DFT results

tetragonal LaCu₄GeP₂ (P4/nmm), anion: P by r²SCAN+rVV10 => energy of hydrolysis to PH3 -1.34 eV per H₂O
AlSiP3 (Pnma), anion: P by r2SCAN meta-GGA => energy of hydrolysis to PH3 -1.88 eV per H₂O